Calculated properties

According to DFT (r2SCAN), USi3 (No. 221) has an incompressibility of 136 GPa.
At the DFT-PBEsol level, Cs2ThI6 (No. 225) shows an incompressibility of 10 GPa.